DFT results

## Zr$_{3}$Fe (space group Cmcm)
DFT (r2SCAN) results
formation energy from the elements: 0.01 eV per atom